Relaxed structures from a DFT study of a Si dangling bond (backed by two O and one Ge) near the interface of SiO2 on Ge(001)

They can include metastable forms and reference structures, such as a clean host or a free molecule. Learned potentials proposed many of the starting structures, and made any amorphous part.

A reaction's end (ClGe96H4O71Si30, net moment 1 μB), relaxed in r2SCAN:
202
Lattice="11.3532 0 0 0 11.3532 0 -0.0758 -0.4005 28.642" pbc="T T T"
O 7.948 7.957 0.069
O 11.349 5.671 0.399
O 5.68 11.172 0.435
Ge 9.789 10.201 0.73
Ge 10.257 4.372 0.905
Ge 6.841 6.834 0.851
Ge 3.646 3.751 0.994
Ge 6.668 1.136 1.093
Ge 1.998 1.859 1.084
Ge 4.496 10.033 1.083
Ge 1.109 6.814 1.163
Ge 8.412 5.468 2.168
Ge 11.139 8.601 2.168
Ge 0.043 2.73 2.303
Ge 8.416 -0.008 2.358
Ge 5.418 2.767 2.378
Ge 2.701 5.503 2.447
Ge 5.603 8.319 2.376
Ge 2.837 11.302 2.371
Ge 9.797 7.032 3.594
Ge 9.898 1.361 3.723
Ge 7.014 4.115 3.68
Ge 1.315 9.848 3.659
Ge 7.083 9.773 3.738
Ge 4.159 6.945 3.778
Ge 4.202 1.271 3.892
Ge 1.32 4.106 3.879
Ge 8.446 2.742 5.135
Ge 5.629 5.541 5.145
Ge 11.216 5.626 5.111
Ge 2.716 8.41 5.117
Ge 11.293 11.253 5.131
Ge 8.468 8.367 5.157
Ge 5.658 11.182 5.191
Ge 2.769 2.698 5.257
Ge 1.328 1.286 6.611
Ge 7.063 1.29 6.573
Ge 4.216 4.138 6.597
Ge 9.835 4.191 6.555
Ge 1.317 6.992 6.561
Ge 7.027 6.97 6.567
Ge 4.162 9.795 6.559
Ge 9.888 9.809 6.555
Ge 5.629 2.704 7.997
Ge 11.266 2.755 7.959
Ge 2.765 5.565 7.968
Ge 8.434 5.571 8.005
Ge 5.591 8.377 7.96
Ge 11.284 8.406 8.008
Ge 2.762 11.219 7.994
Ge 8.47 11.221 7.978
Ge 4.195 1.277 9.403
Ge 9.876 1.318 9.369
Ge 1.356 4.135 9.397
Ge 7.041 4.131 9.417
Ge 4.191 6.97 9.392
Ge 9.859 6.978 9.429
Ge 1.351 9.82 9.428
Ge 7.014 9.798 9.371
Ge 11.282 -0.07 10.806
Ge 2.772 2.695 10.816
Ge 8.466 2.696 10.805
Ge 5.605 5.547 10.812
Ge 11.3 5.549 10.825
Ge 2.795 8.399 10.804
Ge 8.419 8.409 10.822
Ge 5.61 11.2 10.809
Ge 7.052 1.256 12.201
Ge 4.212 4.101 12.221
Ge 9.898 4.084 12.226
Ge 1.387 6.992 12.205
Ge 7.001 6.979 12.245
Ge 9.825 9.89 12.195
Ge 1.354 1.296 12.275
Ge 4.193 9.8 12.258
Ge 11.301 8.499 13.51
Ge 5.654 2.65 13.607
Ge 2.807 5.539 13.604
Ge 8.451 5.513 13.57
Ge 2.752 -0.16 13.687
Ge 8.416 -0.11 13.714
Ge 11.295 2.694 13.726
Ge 5.574 8.378 13.71
Ge 9.929 6.992 14.816
Ge 4.196 1.274 15.046
Ge 7.084 4.063 15.001
Ge 1.347 4.217 15.076
Ge 4.143 6.955 15.125
Ge 1.348 9.759 15.121
Ge 6.989 9.786 15.142
Ge 9.854 1.278 15.179
Ge 0.38 6.18 16.214
Ge 3.057 3.007 16.307
Ge 5.499 5.302 16.339
Ge 8.709 8.464 16.278
Ge 8.798 3.072 16.44
Ge 2.235 7.854 16.372
Ge 5.557 -0.115 16.521
Ge 11.028 10.917 16.518
H 9.872 4.146 16.597
O 9.965 9.55 16.849
O 4.222 4.21 16.906
O 6.675 0.98 17.35
O 2.462 2.312 17.837
O 6.505 5.666 17.771
O 10.851 6.035 17.763
O 8.283 7.666 17.785
H 2.525 8.194 17.832
O 4.628 10.426 17.821
O 8.377 2.726 18.137
O 5.705 8.056 18.135
O -0.021 -0.011 18.222
Si 6.956 7.064 18.462
Si 7.05 1.93 18.608
O 1.265 4.481 18.712
Si 5.204 9.376 18.92
O 5.858 2.95 18.954
Si 2.22 3.253 19.125
Si 0.152 5.557 19.16
O 8.995 10.615 19.35
Si 10.601 10.718 19.535
O 3.565 3.917 19.694
O 6.47 9.972 19.7
O 0.85 6.836 19.87
O 11.095 9.212 19.852
O 7.275 1.094 19.965
O 4.091 8.92 19.977
Si 5.085 3.71 20.129
O 10.405 4.874 20.109
O 7.295 6.977 20.063
Si 7.664 10.903 20.207
O 1.591 2.404 20.347
O 5.622 5.179 20.442
Si 0.535 8.159 20.748
O 10.931 0.306 20.808
Si 6.905 5.825 21.147
O 9.591 2.551 21.154
Si 9.58 4.165 21.297
O 8.072 4.717 21.255
Si 3.435 8.389 21.345
O 1.893 8.862 21.286
O 3.426 6.759 21.42
O 5.161 2.93 21.549
O 1.694 4.548 21.845
O 7.879 10.635 21.778
Si 10.486 1.408 21.895
Si 1.632 2.899 21.895
O 11.106 7.654 22.079
Si 2.731 5.685 22.43
O 0.389 2.153 22.585
O 6.509 6.326 22.646
O 4.208 9.055 22.604
O 2.915 2.42 22.735
O 10.287 4.487 22.717
Si 4.293 3.248 22.883
O 9.689 0.657 23.088
O 3.932 4.819 23.098
Si 8.201 0.047 23.167
O 7.193 1.286 23.408
O 1.875 6.611 23.444
Si 0.436 7.37 23.528
O 4.872 0.127 23.562
Si 4.359 9.99 23.919
O 5.119 2.71 24.142
Si 5.81 1.256 24.236
Si 9.943 5.082 24.171
O 8.368 5.355 24.154
Si 7.073 6.287 24.177
O 0.643 8.8 24.242
O 10.807 6.421 24.366
O 7.982 10.344 24.367
O 7.516 7.785 24.548
O 2.911 10.162 24.599
O 5.496 9.383 24.913
Si 7.097 9.224 25.122
Si 1.637 9.479 25.307
O 10.215 4.099 25.431
O 6.138 5.682 25.38
O 6.086 0.992 25.817
O 8.276 2.433 26.091
H 3.073 4.243 26.156
O 0.811 10.567 26.19
O 2.223 8.314 26.269
H 2.642 4.818 26.351
Si 9.187 3.675 26.611
Cl 10.102 7.735 26.741
O 7.506 9.281 26.7
Si 6.858 2.039 26.786
Si 6.513 4.958 26.804
O 5.982 3.42 26.888
O 8.144 4.896 26.969
Si 8.55 8.606 27.73
Si 0.794 10.849 27.79
Si 2.438 8.358 27.863
O 9.933 3.227 27.965
O 1.651 0.84 28.067
O 5.9 5.754 28.087
O 7.196 1.439 28.234
O 3.943 8.808 28.228
O 10.721 -0.322 28.531
O 2.067 6.918 28.459
O 1.455 9.515 28.488

A reaction's end (ClGe96H4O71Si30, net moment 1 μB), relaxed in r2SCAN:
202
Lattice="11.3532 0 0 0 11.3532 0 -0.0758 -0.4005 28.642" pbc="T T T"
O 0.361 5.39 0.519
O 5.774 11.138 0.452
Ge 9.839 10.125 0.705
Ge 6.876 6.858 0.837
Ge 10.34 4.343 0.897
Ge 6.743 1.126 1.079
Ge 2.018 1.845 1.126
Ge 3.651 3.706 1.083
Ge 4.551 10.033 1.08
Ge 1.255 6.771 1.183
Ge 8.498 5.509 2.127
Ge 11.202 8.535 2.14
Ge 0.053 2.692 2.332
Ge 8.469 11.3 2.344
Ge 5.485 2.738 2.368
Ge 5.626 8.303 2.385
Ge 2.898 11.298 2.385
Ge 2.775 5.473 2.52
Ge 7.082 4.124 3.639
Ge 9.85 7.027 3.607
Ge 1.364 9.822 3.64
Ge 9.936 1.311 3.736
Ge 7.106 9.766 3.737
Ge 4.227 6.92 3.818
Ge 4.258 1.277 3.898
Ge 1.33 4.101 3.893
Ge 8.482 2.728 5.115
Ge 11.245 5.61 5.132
Ge 2.759 8.391 5.119
Ge -0.012 11.217 5.134
Ge 5.705 5.521 5.156
Ge 8.502 8.367 5.154
Ge 5.69 11.179 5.199
Ge 2.796 2.691 5.255
Ge 1.365 1.27 6.608
Ge 7.095 1.29 6.571
Ge 4.254 4.129 6.59
Ge 9.856 4.175 6.556
Ge 1.35 6.986 6.566
Ge 7.076 6.963 6.577
Ge 4.192 9.788 6.56
Ge 9.922 9.796 6.56
Ge 5.655 2.696 7.999
Ge 11.296 2.742 7.952
Ge 2.801 5.558 7.963
Ge 8.467 5.559 8.014
Ge 5.622 8.37 7.957
Ge 11.313 8.394 8.014
Ge 2.79 11.209 7.997
Ge 8.501 11.218 7.972
Ge 4.217 1.272 9.404
Ge 9.899 1.316 9.365
Ge 1.383 4.129 9.388
Ge 7.059 4.13 9.42
Ge 4.216 6.969 9.389
Ge 9.887 6.97 9.435
Ge 1.373 9.817 9.431
Ge 7.04 9.797 9.366
Ge 11.297 -0.072 10.802
Ge 2.792 2.691 10.814
Ge 8.483 2.692 10.802
Ge -0.026 5.542 10.823
Ge 5.622 5.548 10.814
Ge 2.817 8.395 10.802
Ge 8.439 8.405 10.818
Ge 5.631 11.196 10.807
Ge 7.061 1.26 12.2
Ge 4.225 4.104 12.218
Ge 9.914 4.082 12.22
Ge 1.404 6.993 12.203
Ge 7.014 6.984 12.246
Ge 9.837 9.892 12.19
Ge 1.363 1.296 12.268
Ge 4.212 9.798 12.256
Ge 11.312 8.503 13.503
Ge 5.664 2.657 13.608
Ge 2.819 5.541 13.601
Ge 8.464 5.512 13.561
Ge 2.759 -0.162 13.671
Ge 8.42 -0.111 13.707
Ge 11.304 2.694 13.723
Ge 5.59 8.385 13.72
Ge 9.931 6.998 14.802
Ge 4.185 1.282 15.026
Ge 7.096 4.073 15.002
Ge 1.351 4.225 15.069
Ge 4.15 6.958 15.125
Ge 1.358 9.764 15.114
Ge 9.851 1.28 15.166
Ge 6.996 9.802 15.16
Ge 0.379 6.189 16.2
Ge 3.054 3.014 16.3
Ge 5.506 5.309 16.341
Ge 8.715 8.462 16.28
Ge 8.797 3.069 16.444
Ge 2.236 7.857 16.365
Ge 5.529 -0.094 16.514
Ge 11.024 10.922 16.495
H 9.883 4.129 16.612
O 9.994 9.53 16.836
O 4.242 4.195 16.892
O 6.575 1.048 17.369
O 10.835 6.059 17.74
O 2.44 2.34 17.832
O 6.484 5.682 17.792
O 8.294 7.657 17.788
H 2.515 8.187 17.828
O 4.573 10.426 17.782
O 8.352 2.73 18.135
O 5.723 8.097 18.081
O 11.278 0.029 18.198
Si 6.948 7.088 18.456
Si 7.003 1.981 18.622
O 1.192 4.478 18.741
Si 5.154 9.378 18.881
O 5.863 3.042 19.006
Si 2.193 3.277 19.123
Si 0.091 5.58 19.156
O 8.913 10.634 19.284
Si 10.52 10.752 19.491
O 3.529 3.99 19.65
O 6.376 10.013 19.7
O 11.018 9.25 19.817
O 0.771 6.86 19.884
O 4.035 8.85 19.9
O 7.223 1.122 19.966
Si 5.031 3.791 20.146
O 10.307 4.918 20.077
O 7.246 7.034 20.068
Si 7.6 10.924 20.172
O 1.621 2.393 20.349
O 5.542 5.266 20.488
Si 0.463 8.21 20.725
O 10.823 0.355 20.759
O 9.507 2.608 21.155
Si 6.841 5.903 21.17
O 1.832 8.918 21.224
Si 9.504 4.222 21.285
O 7.995 4.779 21.272
Si 3.362 8.416 21.295
O 3.32 6.796 21.467
O 5.059 3.004 21.563
O 7.848 10.641 21.735
O 1.639 4.554 21.817
Si 10.405 1.449 21.864
Si 1.589 2.906 21.89
O 11.033 7.762 22.073
O 0.321 2.177 22.546
Si 2.62 5.708 22.454
O 4.149 9.145 22.505
O 10.235 4.566 22.691
O 6.458 6.427 22.67
O 2.843 2.453 22.79
Si 4.215 3.299 22.916
Si 8.144 0.065 23.121
O 9.627 0.686 23.063
O 3.827 4.864 23.149
O 7.13 1.3 23.353
O 1.701 6.583 23.459
Si 0.306 7.421 23.534
O 4.797 0.184 23.56
Si 4.287 10.034 23.849
O 5.083 2.755 24.145
Si 9.843 5.135 24.143
O 8.251 5.313 24.139
Si 5.768 1.296 24.216
Si 7.008 6.315 24.206
O 10.566 6.557 24.325
O 0.58 8.806 24.305
O 7.922 10.346 24.308
O 2.845 10.165 24.543
O 7.497 7.787 24.65
O 5.425 9.372 24.803
Si 7.012 9.263 25.081
Si 1.629 9.463 25.327
O 10.191 4.154 25.382
O 6.073 5.708 25.41
O 6.096 1.014 25.784
O 8.299 2.458 26.076
O 0.823 10.543 26.235
O 2.293 8.325 26.271
Si 9.193 3.719 26.585
O 7.325 9.447 26.673
Si 6.882 2.045 26.762
Si 6.502 4.965 26.811
O 6 3.419 26.875
O 8.135 4.927 26.945
H 9.778 7.879 26.857
Cl 10.844 6.958 27.219
Si 8.41 8.731 27.633
Si 0.848 10.824 27.832
O 9.972 3.289 27.925
Si 2.525 8.354 27.865
O 1.689 0.826 28.102
O 5.904 5.723 28.122
O 7.229 1.425 28.2
O 4.023 8.86 28.191
H 3.906 3.674 28.289
O 2.257 6.913 28.52
O 1.525 9.49 28.512
O 10.773 -0.363 28.573
O 7.786 7.633 28.601

A reaction's end (ClGe96H4O71Si30, net moment 1 μB), relaxed in r2SCAN:
202
Lattice="11.3532 0 0 0 11.3532 0 -0.0758 -0.4005 28.642" pbc="T T T"
O 7.939 7.969 0.052
O 11.335 5.681 0.392
O 5.672 11.178 0.424
Ge 9.789 10.204 0.735
Ge 6.841 6.845 0.845
Ge 10.252 4.377 0.903
Ge 6.67 1.135 1.079
Ge 1.969 1.856 1.109
Ge 3.602 3.717 1.063
Ge 4.49 10.042 1.083
Ge 1.104 6.815 1.157
Ge 8.406 5.476 2.164
Ge 11.138 8.602 2.171
Ge 0.028 2.746 2.324
Ge 8.407 -0.008 2.359
Ge 5.422 2.752 2.374
Ge 5.591 8.321 2.372
Ge 2.835 11.309 2.383
Ge 2.669 5.491 2.455
Ge 9.789 7.037 3.597
Ge 9.882 1.368 3.727
Ge 7 4.125 3.674
Ge 7.066 9.78 3.739
Ge 1.307 9.855 3.663
Ge 4.141 6.943 3.768
Ge 4.2 1.285 3.896
Ge 1.295 4.126 3.903
Ge 8.428 2.751 5.134
Ge 5.615 5.547 5.142
Ge 11.195 5.633 5.129
Ge 2.707 8.412 5.114
Ge 11.282 11.26 5.133
Ge 8.455 8.375 5.155
Ge 5.645 11.191 5.195
Ge 2.754 2.706 5.26
Ge 1.317 1.292 6.612
Ge 7.051 1.297 6.576
Ge 4.205 4.145 6.598
Ge 9.813 4.197 6.56
Ge 1.306 7.001 6.565
Ge 7.013 6.975 6.564
Ge 4.15 9.799 6.557
Ge 9.876 9.814 6.555
Ge 5.617 2.711 7.998
Ge 11.253 2.761 7.958
Ge 2.754 5.572 7.969
Ge 8.416 5.578 8.008
Ge 5.58 8.384 7.958
Ge 11.273 8.414 8.01
Ge 2.749 11.223 7.994
Ge 8.46 11.228 7.978
Ge 4.182 1.283 9.402
Ge 9.866 1.325 9.369
Ge 1.344 4.142 9.395
Ge 7.026 4.139 9.42
Ge 4.181 6.978 9.391
Ge 9.847 6.985 9.428
Ge 1.34 9.828 9.43
Ge 7.003 9.805 9.369
Ge 5.6 -0.146 10.807
Ge 11.272 -0.062 10.806
Ge 2.761 2.701 10.813
Ge 8.454 2.703 10.804
Ge 5.593 5.555 10.813
Ge 11.289 5.556 10.822
Ge 2.785 8.405 10.803
Ge 8.408 8.417 10.819
Ge 7.041 1.262 12.201
Ge 4.2 4.108 12.218
Ge 9.887 4.091 12.225
Ge 1.377 6.997 12.202
Ge 6.99 6.988 12.242
Ge 9.814 9.898 12.193
Ge 1.344 1.304 12.273
Ge 4.184 9.807 12.256
Ge 11.291 8.506 13.504
Ge 5.642 2.657 13.604
Ge 2.796 5.544 13.601
Ge 8.44 5.522 13.566
Ge 2.743 -0.153 13.683
Ge 8.407 -0.103 13.713
Ge 11.285 2.7 13.724
Ge 5.566 8.387 13.709
Ge 9.92 7 14.811
Ge 4.185 1.281 15.042
Ge 7.074 4.071 14.996
Ge 1.337 4.223 15.074
Ge 4.133 6.962 15.119
Ge 1.339 9.765 15.114
Ge 6.981 9.793 15.142
Ge 9.847 1.283 15.178
Ge 0.372 6.189 16.207
Ge 3.045 3.012 16.306
Ge 5.486 5.309 16.333
Ge 8.702 8.471 16.275
Ge 8.791 3.083 16.432
Ge 2.227 7.862 16.366
Ge 5.551 -0.102 16.518
Ge 11.023 10.92 16.516
H 9.866 4.157 16.583
O 4.21 4.216 16.9
O 9.958 9.555 16.851
O 6.67 0.999 17.339
O 2.459 2.321 17.841
O 6.484 5.673 17.77
O 10.845 6.044 17.757
O 8.277 7.661 17.776
H 2.518 8.204 17.825
O 4.624 10.446 17.822
O 8.372 2.744 18.13
O 5.702 8.075 18.113
O -0.009 -0.014 18.219
Si 6.943 7.073 18.451
Si 7.046 1.946 18.599
O 1.268 4.496 18.704
O 5.853 2.964 18.948
Si 5.21 9.39 18.911
Si 2.22 3.269 19.125
Si 0.156 5.575 19.152
O 9.003 10.637 19.344
Si 10.608 10.732 19.536
O 3.564 3.933 19.694
O 6.483 9.982 19.681
O 0.861 6.857 19.848
O 11.088 9.226 19.872
O 7.273 1.109 19.954
O 4.111 8.928 19.979
Si 5.084 3.718 20.13
O 10.415 4.895 20.111
O 7.27 6.992 20.053
Si 7.668 10.921 20.195
O 1.588 2.428 20.35
O 5.624 5.183 20.454
Si 0.553 8.171 20.742
O 10.938 0.331 20.801
Si 6.904 5.843 21.149
O 9.592 2.573 21.153
Si 9.586 4.188 21.296
O 8.081 4.745 21.254
Si 3.447 8.402 21.344
O 1.908 8.883 21.271
O 3.432 6.773 21.422
O 5.157 2.929 21.545
O 7.876 10.657 21.768
Si 10.488 1.428 21.891
Si 1.632 2.92 21.899
O 1.699 4.57 21.855
O 11.151 7.641 22.079
H 8.688 8.034 22.076
Si 2.745 5.699 22.437
O 0.388 2.173 22.587
O 4.211 9.067 22.608
O 2.912 2.435 22.74
O 10.295 4.506 22.716
O 6.504 6.336 22.651
Si 4.297 3.255 22.882
O 9.692 0.669 23.08
O 3.945 4.828 23.098
Si 8.203 0.062 23.158
O 7.198 1.302 23.4
O 1.907 6.626 23.467
Si 0.464 7.378 23.538
O 4.876 0.141 23.554
Si 4.359 10.008 23.92
O 5.124 2.719 24.14
Si 5.817 1.267 24.23
Si 9.956 5.098 24.171
O 8.384 5.383 24.155
Si 7.079 6.301 24.178
O 0.652 8.816 24.239
O 10.832 6.43 24.372
O 7.981 10.355 24.354
O 7.505 7.799 24.567
O 2.913 10.185 24.601
O 5.494 9.405 24.919
Si 7.095 9.246 25.125
Si 1.64 9.499 25.309
O 10.227 4.107 25.425
O 6.149 5.683 25.378
O 6.1 0.995 25.807
O 8.298 2.431 26.084
O 0.813 10.584 26.194
O 2.223 8.331 26.268
Si 9.204 3.677 26.606
Cl 10.098 7.759 26.729
O 7.51 9.316 26.7
Si 6.878 2.039 26.775
Si 6.534 4.961 26.799
O 6.008 3.422 26.872
O 8.163 4.899 26.965
Si 8.548 8.626 27.726
Si 0.791 10.86 27.796
Si 2.433 8.366 27.862
O 9.945 3.225 27.962
O 1.644 0.853 28.081
O 5.912 5.75 28.08
O 7.208 1.436 28.224
O 3.938 8.813 28.23
H 3.887 3.671 28.272
O 10.718 -0.315 28.538
O 2.061 6.925 28.454
O 1.452 9.524 28.49

A reaction's end (ClGe96H4O71Si30, net moment 1 μB), relaxed in HSE06:
202
Lattice="11.3532 0 0 0 11.3532 0 -0.0758 -0.4005 28.642" pbc="T T T"
O 0.332 5.412 0.531
O 5.754 11.15 0.466
Ge 9.842 10.125 0.707
Ge 6.882 6.867 0.829
Ge 10.334 4.346 0.905
Ge 6.732 1.129 1.078
Ge 2.011 1.843 1.128
Ge 3.646 3.703 1.086
Ge 4.546 10.034 1.087
Ge 1.247 6.775 1.18
Ge 8.492 5.512 2.13
Ge 11.2 8.538 2.144
Ge 0.05 2.695 2.336
Ge 8.464 11.303 2.34
Ge 5.478 2.736 2.377
Ge 5.63 8.304 2.386
Ge 2.889 11.295 2.386
Ge 2.769 5.475 2.514
Ge 7.073 4.128 3.64
Ge 9.844 7.029 3.608
Ge 1.356 9.824 3.644
Ge 9.928 1.315 3.734
Ge 7.104 9.769 3.738
Ge 4.222 6.922 3.814
Ge 4.248 1.275 3.901
Ge 1.328 4.104 3.893
Ge 8.474 2.731 5.114
Ge 11.238 5.612 5.13
Ge 2.752 8.392 5.116
Ge 11.332 11.22 5.132
Ge 5.697 5.522 5.154
Ge 8.497 8.367 5.154
Ge 5.684 11.177 5.198
Ge 2.789 2.692 5.255
Ge 1.356 1.27 6.606
Ge 7.087 1.291 6.568
Ge 4.248 4.128 6.589
Ge 9.849 4.176 6.553
Ge 1.344 6.985 6.564
Ge 7.069 6.963 6.575
Ge 4.186 9.786 6.557
Ge 9.915 9.796 6.56
Ge 11.286 2.74 7.949
Ge 5.648 2.694 7.997
Ge 2.792 5.556 7.96
Ge 8.458 5.556 8.011
Ge 5.614 8.367 7.955
Ge 11.306 8.393 8.011
Ge 2.782 11.206 7.994
Ge 8.492 11.217 7.97
Ge 4.209 1.269 9.4
Ge 9.89 1.314 9.364
Ge 1.375 4.126 9.384
Ge 7.051 4.128 9.418
Ge 4.208 6.965 9.387
Ge 9.879 6.967 9.431
Ge 1.365 9.815 9.428
Ge 7.03 9.796 9.362
Ge 11.288 -0.077 10.799
Ge 2.783 2.686 10.807
Ge 8.473 2.688 10.8
Ge 5.613 5.544 10.811
Ge 11.318 5.537 10.817
Ge 2.807 8.389 10.798
Ge 8.429 8.402 10.812
Ge 5.621 11.193 10.804
Ge 7.051 1.255 12.198
Ge 4.215 4.096 12.213
Ge 9.906 4.079 12.215
Ge 1.394 6.985 12.198
Ge 7.005 6.983 12.24
Ge 9.826 9.886 12.185
Ge 1.355 1.293 12.263
Ge 4.199 9.794 12.252
Ge 11.3 8.492 13.496
Ge 5.649 2.649 13.606
Ge 2.808 5.532 13.594
Ge 8.454 5.509 13.553
Ge 2.745 -0.17 13.668
Ge 8.41 -0.118 13.702
Ge 11.294 2.688 13.716
Ge 5.578 8.381 13.711
Ge 9.922 6.99 14.8
Ge 4.171 1.271 15.026
Ge 7.086 4.07 14.99
Ge 1.341 4.215 15.064
Ge 4.141 6.949 15.11
Ge 1.341 9.753 15.105
Ge 9.847 1.271 15.157
Ge 6.982 9.798 15.151
Ge 0.372 6.176 16.196
Ge 3.04 3.003 16.302
Ge 5.493 5.303 16.332
Ge 2.229 7.847 16.349
Ge 8.698 8.456 16.27
Ge 8.788 3.062 16.425
Ge 5.525 -0.096 16.517
Ge 11.01 10.908 16.489
H 9.879 4.124 16.579
O 9.953 9.543 16.822
O 4.239 4.178 16.855
O 6.56 1.055 17.362
O 10.848 6.039 17.741
O 2.433 2.349 17.839
O 6.45 5.682 17.786
O 8.268 7.634 17.761
H 2.514 8.179 17.811
O 4.586 10.424 17.79
O 8.342 2.727 18.111
O 5.713 8.093 18.095
O 11.285 0.005 18.186
Si 6.933 7.077 18.452
Si 7.004 1.977 18.613
O 1.186 4.466 18.773
Si 5.162 9.381 18.891
O 5.872 3.035 19.021
Si 2.211 3.284 19.134
Si 0.095 5.581 19.164
O 8.932 10.631 19.297
Si 10.536 10.754 19.493
O 3.55 4.022 19.612
O 6.396 10.007 19.694
O 11.03 9.259 19.84
O 7.238 1.114 19.948
O 0.771 6.869 19.878
O 4.049 8.868 19.92
Si 5.032 3.788 20.149
O 10.313 4.936 20.097
O 7.247 7.017 20.058
Si 7.614 10.921 20.17
O 1.692 2.393 20.377
O 5.561 5.246 20.519
O 10.845 0.38 20.739
Si 0.476 8.211 20.732
O 9.523 2.62 21.158
Si 6.858 5.901 21.178
O 1.845 8.917 21.225
Si 9.518 4.231 21.301
O 8.014 4.787 21.291
Si 3.374 8.424 21.308
O 3.336 6.807 21.486
O 5.007 2.987 21.554
O 7.851 10.645 21.733
O 1.67 4.555 21.829
Si 10.42 1.456 21.855
Si 1.613 2.91 21.913
O 11.059 7.757 22.083
O 0.332 2.184 22.538
Si 2.643 5.712 22.469
O 4.15 9.156 22.52
O 10.246 4.562 22.707
O 6.485 6.44 22.673
O 2.835 2.466 22.855
Si 4.215 3.302 22.931
O 9.641 0.682 23.043
Si 8.16 0.062 23.116
O 3.848 4.869 23.161
O 7.146 1.292 23.358
O 1.722 6.582 23.471
Si 0.33 7.421 23.542
O 4.804 0.198 23.562
Si 4.299 10.049 23.858
O 5.115 2.764 24.135
Si 5.783 1.301 24.215
Si 9.859 5.14 24.156
O 8.273 5.336 24.151
Si 7.025 6.328 24.211
O 10.597 6.553 24.333
O 0.605 8.808 24.304
O 7.947 10.344 24.3
O 2.863 10.18 24.559
O 7.501 7.799 24.659
O 5.445 9.395 24.802
Si 7.029 9.277 25.083
Si 1.643 9.475 25.33
O 10.194 4.155 25.395
O 6.09 5.718 25.41
O 6.102 1.025 25.782
O 8.302 2.457 26.089
O 0.83 10.551 26.232
O 2.301 8.338 26.275
Si 9.194 3.718 26.594
O 7.346 9.468 26.67
Si 6.88 2.054 26.764
Si 6.509 4.969 26.808
H 9.811 7.867 26.844
O 6 3.427 26.864
O 8.137 4.924 26.948
Cl 10.857 6.975 27.211
Si 8.417 8.736 27.631
Si 0.847 10.83 27.827
O 9.962 3.293 27.938
Si 2.522 8.362 27.868
O 1.676 0.834 28.107
O 5.916 5.715 28.126
O 7.206 1.441 28.206
O 4.018 8.852 28.21
H 3.908 3.664 28.29
O 2.24 6.924 28.518
O 1.53 9.503 28.509
O 10.77 -0.374 28.561
O 7.778 7.641 28.587
